{"compound": "ZnSiS", "space_group": "P3m1", "method": "r2SCAN+rVV10", "volume [Å³/atom]": 16.2}